* NaBa3Pu2O9 (P1): r2SCAN+U volume per atom 16 Å³ per atom
* KCaTaS4 (P21/m): r2SCAN+rVV10 shortest Ta–S bond length 2.25 Å, shortest Ca–S bond length 2.89 Å, shortest K–S bond length 3.13 Å
* MgMnSe2 (R-3m): DFT (r2SCAN) hull distance 37 meV atom⁻¹, cohesive energy Ec 3.67 eV atom⁻¹, mass per unit volume 4.83 g/cm³
* AgBi2O4 (P4/ncc): DFT (r2SCAN) linear pressure coefficient of Eg -11.0 meV/GPa, theoretical derivative of the band gap with respect to ln V 0.47 eV, theoretical logarithmic volume derivative of the minimum direct bandgap 0.33 eV, logarithmic volume derivative of the magnetic moment -0.05, B 42.9 GPa
* Y2RuAl3 (R-3m): DFT (r2SCAN) shortest Ru–Al bond length 2.72 Å, shortest Y–Al bond length 3.17 Å
* Rb2Th2S5 (Cmce): r2SCAN+SOC spin splitting of the valence band 0.00 meV, valence-band spin-splitting coefficient α 0.00 eV Å, spin splitting ΔCB 0.00 meV, conduction band spin splitting parameter αc 0.00 eV Å
* Ca3Fe2O5Br2 (I4/mmm): r2SCAN+U+rVV10 ab-plane hole mass 0.73 m_0
* Rb2Pb2Te3 (C2/c): r2SCAN+rVV10 hull distance 7 meV atom⁻¹, cohesive energy Ec 3.00 eV atom⁻¹, mass per unit volume 5.68 g/cm³, ΔEf with SOC -0.761 eV atom⁻¹
* Er2S3 (Pnma): DFT (r2SCAN) avg. Bader charge (Er) 1.96 e, avg. Bader charge (S) -1.31 e
* La2In5Ga (Amm2): DFT (r2SCAN) principal component of the electric field gradient at the gallium site 0.58 ×10²¹ V/m², electric field gradient asymmetry η at the gallium nucleus 0.60, modulus of the gallium nuclear quadrupole coupling e²Qq/h 2.41 MHz, position of the highest-frequency peak in the gallium NQR spectrum 1.27 MHz
* FeGa2VO6 (C2/c): r2SCAN+U stiffness matrix element C11 263 GPa, stiffness matrix element C12 116 GPa, stiffness matrix element C13 118 GPa, stiffness matrix element C22 253 GPa, stiffness matrix element C23 128 GPa, stiffness matrix element C33 307 GPa
* Lu3Ni8Al (P63/mmc): DFT (r2SCAN) minimum Ni–Ni interatomic distance 2.41 Å, shortest Ni–Al bond length 2.42 Å, shortest Lu–Ni bond length 2.81 Å
* CuZn2Al (Pmmn): DFT (r2SCAN) bare conduction-electron plasma energy Ep 7.37 eV, lowest unscreened intraband plasma energy over electric-field directions 6.00 eV, lowest bulk plasmon energy 14.09 eV, −Re(ε)/Im(ε) at a wavelength of 633 nm 0.16, absorptance averaged over the solar spectrum in the opaque limit 27 %, VLT (10 nm film) 8 %
* ZrNiZnIn (F-43m): DFT (r2SCAN) bulk modulus 129 GPa
* CuRu3O12 (R3c): r2SCAN+U net magnetization 0.1 μB/atom
* Ca2IrSi2 (P4/mbm): DFT (r2SCAN) ρλ along the worst axis 49.8 ×10⁻¹⁶ Ω m²
* HgSn3SbAs (P21/m): r2SCAN+rVV10 PDOS(EF) of arsenic 4p orbitals per eV per atom of As 0.17
* ordered Mg0.5Zn0.5Se (I-42d): r2SCAN+rVV10 modulus of the zinc nuclear quadrupole coupling e²Qq/h 0.925 MHz, position of the highest-frequency peak in the zinc NQR spectrum 0.278 MHz, principal component of the electric field gradient at the selenium site -7.72 ×10²¹ V/m², electric field gradient asymmetry η at the selenium nucleus 0.98
* Mg3RhAg (Cmcm): DFT (r2SCAN) E_form -0.3 eV atom⁻¹
* Mg(H2PO4)2·2H2O (P21/c): r2SCAN+rVV10 linear pressure coefficient of Eg 98.6 meV/GPa, theoretical derivative of the band gap with respect to ln V -4.70 eV, theoretical logarithmic volume derivative of the minimum direct bandgap -4.81 eV, B 47.7 GPa
* MnSnO4 (Cmmm): r2SCAN+U shortest Mn–O bond length 1.89 Å, shortest Sn–O bond length 2.02 Å
* Rb2Pt3NpS6 (Fmmm): r2SCAN+rVV10 me*[100] 4.6 m_0, electron effective mass me* along the c direction 18 m_0
* Li4FeGeO6 (C2): r2SCAN+U conduction-band density-of-states effective mass 6.2 m_0, effective density of states at the conduction band edge at 300 K 3.8e+20 per cm³, E(next same-spin CB) − E(lowest CB) 1.35 eV, hole eff. mass 3.1 m_0, mh* (DOS) 5.5 m_0, Nv at 300 K 3.3e+20 per cm³
* SrSnS2 (P4/mmm): r2SCAN+rVV10 number of electrons in occupied 5s states per Sn atom 1.9, barycentre of the filled part of the Sn 5s band referenced to the valence band edge Ev -6.45 eV, number of electrons in occupied 5p states per Sn atom 1.7, number of electrons in occupied 3p states per S atom 5.0, barycentre of the filled part of the S 3p band referenced to the valence band edge Ev -3.45 eV
* Y2Mg3Ga2 (C2/m): DFT (r2SCAN) hyperbolic window width 0.00 eV, average interband ε₂ between 800 and 2500 nm 34
* Hg3In2Se6 (R3): r2SCAN+rVV10 average volume of mercury atoms by Bader partitioning 26.1 Å^3, average volume of indium atoms by Bader partitioning 21.4 Å^3, average volume of selenium atoms by Bader partitioning 32.7 Å^3
* Fe3Ni4Al (I4/mmm): DFT (r2SCAN) net magnetization 1.4 μB/atom
* AgNbTeO6 (P-31c): r2SCAN shifted to the HSE06 gap refractive index for 589 nm light polarised normal to the c axis 2.31, nc(589 nm) 2.09
* Ba2Zr3O8 (C2/m): DFT (r2SCAN) B/G ratio 2.67, longitudinal speed of sound 5.60 km/s, transverse elastic wave velocity vt 2.80 km/s, average elastic wave velocity vm 3.14 km/s, Debye temperature θD 366 K, minimum lattice thermal conductivity κ_min 0.96 W/mK
* Fr2EuBr4 (I4/mmm): r2SCAN+rVV10 Eu local moment 6.87 Bohr magnetons
* NiMnTi2O6 (R3): r2SCAN+U shifted to the HSE06 gap refractive index for 589 nm light polarised normal to the c axis 2.40, nc(589 nm) 2.27
* Ba2NiOsO6 (P-3m1): r2SCAN+U bare conduction-electron plasma energy Ep 0.76 eV, lowest unscreened intraband plasma energy over electric-field directions 0.12 eV, lowest bulk plasmon energy 0.70 eV, transparency bandwidth above the plasmon resonance 1.52 eV, absorptance averaged over the solar spectrum in the opaque limit 79 %, VLT (10 nm film) 77 %